According to PBEsol on HSE06 geometries, a Sb_Si-Au_Si pair in Si (charge +1, spin 1/2, about Cs symmetry, nucleus: Si with 4 Si at 2.35 to 2.36 Å, 3.77 Å from the atom with the most spin, mean of 2 alike) (remark: the ground state is unsure) has a net spin on the atom (in its Voronoi cell) of 0.030 electrons. At the HSE06 hybrid DFT level, a Mg_Si-Mg_Si pair in 4H-SiC (4H polytype, charge 0, spin 2, on the hexagonal site of Si and the quasi-cubic site of Si, about C1 symmetry, nucleus: Si with 4 C at 1.82 to 1.89 Å, 1.82 Å from the atom with the most spin) (remark: a state with opposed spins is lower; the ground state is unsure) shows a net spin on the atom (in its Voronoi cell) of 0.012 electrons, a net s spin on the atom (in its PAW sphere) of -0.004 electrons, a net p spin on the atom (in its PAW sphere) of -0.005 electrons and a net d spin on the atom (in its PAW sphere) of 0.015 electrons. According to PBEsol on HSE06 geometries, a C_O-C_O pair in HfO2 (Pca2_1) (charge +1, spin 1/2, on the O site with 4 Hf at a mean 2.18 Å and the O site with 4 Hf at a mean 2.18 Å, about C1 symmetry, nucleus: Hf with 6 O at 2.02 to 2.26 Å and 1 C at 2.43 Å, 2.43 Å from the atom with the most spin) (remark: the electron may be partly the host's own) has a net spin on the atom (in its Voronoi cell) of 0.012 electrons. At the r2SCAN on HSE06 geometries level, Sc on Al's site next to Y on Al's site in wurtzite AlN (P63mc) (charge -1, spin 1/2, about C1 symmetry, nucleus: N with 4 Al at 1.87 to 1.93 Å, 3.62 Å from the atom with the most spin) shows a net spin on the atom (in its Voronoi cell) of 0.037 electrons.